clean Cu(100) single-crystal surface, ordered monolayer of the thiol C2H6S (R-SH → RS* + ½ H2, R = ethyl), 3.94 molecules/nm², 1 per cell by rev-vdW-DF2 (remark: this kind of calculation missed its lab check; without the metal adatoms that real thiolates bind; such changes were mostly too negative) => overlayer-induced change in work function ΔW -1.80 eV